Task: estimate the MS0 result for Ca2AsCl [P4/mmm, tetragonal].
Answer: direction-averaged hole mass mh (harmonic mean) 0.245 m_0

Q: What does mBEEF give for Ba4MgTe5 [R-3m, rhombohedral]?
A: The direction-averaged hole mass mh (harmonic mean) is 0.667 m_0.

Task: estimate the LDA result for Li2RuZnC6N6 [Fm-3m, cubic].
Answer: direction-averaged hole mass mh (harmonic mean) 2.027 m_0

Task: estimate the HSE06 result for CsRbSF6 [P3m1, trigonal] (remark: doubtful).
Answer: direction-averaged hole mass mh (harmonic mean) 3.140 m_0

Task: estimate the AM05 result for K3AuC4N4 [R3c] (remark: doubtful).
Answer: direction-averaged hole mass mh (harmonic mean) 8.236 m_0

Q: What does optB88-vdW give for RbCdSbBr3Cl3 [P1, triclinic] (remark: doubtful)?
A: The direction-averaged hole mass mh (harmonic mean) is 3.551 m_0.

Task: estimate the PBEsol result for Mg2SnPbS2Se2 [Cm, monoclinic].
Answer: direction-averaged hole mass mh (harmonic mean) 0.472 m_0, polycrystalline shear modulus in the Voigt-Reuss-Hill approximation 26.36 GPa, Hill-averaged Young's modulus 68.95 GPa, maximum phonon frequency at Γ (simulation cell) 272.7 cm⁻¹, formation energy referenced to the C2/m phases of MgPbSSe and MgSnSSe 1.093 meV/atom and ν (Hill average) 0.308

Q: What does PBEsol give for CsLaO2 [R-3m, rhombohedral]?
A: The direction-averaged hole mass mh (harmonic mean) is 1.059 m_0, the polycrystalline shear modulus in the Voigt-Reuss-Hill approximation is 34.16 GPa, the Hill-averaged Young's modulus is 88.54 GPa, the C11 is 152.8 GPa and the C12 is 55.87 GPa.

Task: estimate the optB88-vdW result for RbKBr2F2 [Cmcm, orthorhombic].
Answer: direction-averaged hole mass mh (harmonic mean) 1.877 m_0 and formation energy referenced to the I4/mmm phases of KBrF and RbBrF 5.752 meV/atom

Q: What does HSE06 give for Pb4SSe2Te [C2/m, monoclinic] (remark: doubtful)?
A: The direction-averaged hole mass mh (harmonic mean) is 0.138 m_0.

Q: What does r²SCAN+D3(BJ) give for LaHCl2 [R3m, rhombohedral] (remark: doubtful)?
A: The direction-averaged hole mass mh (harmonic mean) is 2.037 m_0.

Q: What does r²SCAN+SOC give for RbGeSbI6 [P312, trigonal]?
A: The direction-averaged hole mass mh (harmonic mean) is 3.468 m_0.

Task: estimate the TM result for Mg3BeSTe3 [R3m, rhombohedral].
Answer: direction-averaged hole mass mh (harmonic mean) 0.576 m_0

Task: estimate the mTASK result for K2TiBr4Cl2 [I4/mmm] (remark: doubtful).
Answer: direction-averaged hole mass mh (harmonic mean) 1.246 m_0

Q: What does LDA give for Be2Ge2PAs3 [C2]?
A: The direction-averaged hole mass mh (harmonic mean) is 0.182 m_0.

Task: estimate the LDA result for LaMoN3 [Pmc2_1, orthorhombic].
Answer: direction-averaged hole mass mh (harmonic mean) 0.875 m_0

Q: What does r2SCAN give for CsYSTe [R3m, rhombohedral]?
A: The direction-averaged hole mass mh (harmonic mean) is 0.456 m_0.

Q: What does WC give for ScPtP [F-43m] (remark: doubtful: the gap is so narrow that the bands may be inverted)?
A: The direction-averaged hole mass mh (harmonic mean) is 0.109 m_0.

Q: What does WC give for KNaZn2P2 [P-3m1, trigonal]?
A: The direction-averaged hole mass mh (harmonic mean) is 0.196 m_0.

Q: What does PBEsol give for BaCaSiS4 [P2_1/m, monoclinic]?
A: The direction-averaged hole mass mh (harmonic mean) is 0.811 m_0 and the maximum phonon frequency at Γ (simulation cell) is 554.2 cm⁻¹.

Q: What does optB86b-vdW give for Mg2Cd4SeSTe4 [Cm, monoclinic]?
A: The direction-averaged hole mass mh (harmonic mean) is 0.215 m_0.

Q: What does BEEF-vdW give for HfSnGe2O8 [I-4] (remark: doubtful)?
A: The direction-averaged hole mass mh (harmonic mean) is 1.219 m_0.

Task: estimate the PBEsol result for BaLaCuS2Se [Cmcm, orthorhombic].
Answer: direction-averaged hole mass mh (harmonic mean) 0.646 m_0

Q: What does r²SCAN+D3(BJ)-ATM give for Cd4Mg2STe5 [P3m1, trigonal]?
A: The direction-averaged hole mass mh (harmonic mean) is 0.324 m_0.